First-principles data

crystal & case & functional & remark & final-state (screening) part of the Zn 2p3/2 shift (relative to the substrate's own line) [eV] \\
\hline
hydroxylated wurtzite ZnO(0001) surface with 5.6 OH per nm² in bridge sites & surface Zn atom (bonded to 4 O; 1.3 Å below the adsorbate-free surface's top heavy atom; one of 2 alike) beside intact adsorbed Cl2, surface coverage 0.92 nm⁻² & r2SCAN ΔSCF on r2SCAN+rVV10 geometries & its lab check passed, but had no case like this; the slab has an unscreened polarization field; partly dissociated, with a bond stretched by over 18%; at best metastable, as a reacted form is lower; a bond of the surface opens & 0.24 \\